Calculated properties

Cl:Si(001)-2×1, band of the Si-Cl stretch of Cl bonded to Si (mixed with the Si-Si stretch of Si bonded to three Cl and Si; one mode per cell) at the reacting site after the step SiCl2(g) + Cl* → SiCl3* (at a surface Si atom), 2.4 nm² cell by rev-vdW-DF2 (remark: the product may have lower forms) → harmonic vibrational frequency 516 cm-1
alpha-quartz SiO$_{2}$, defect pair of a vacancy on the Si sublattice and a H interstitial defect, charge +1, C1 symmetry, local vibrational mode: the 3rd highest of 3 found about its light atoms, in a phonon gap by RPBE at r2SCAN's lattice (remark: its lab check passed, but had no case like this; further local modes may be missing; may depend on the cell's size and k-points) → harmonic frequency 942 cm-1